First-principles data

La2Ni4BiAs3 (P-4m2) was studied in r2SCAN, where its absorption of a small sphere in water (400 to 700 nm) equals 16 μm²/μm³ and its absorption of a small sphere in water (700 to 1350 nm) equals 7.7 μm²/μm³.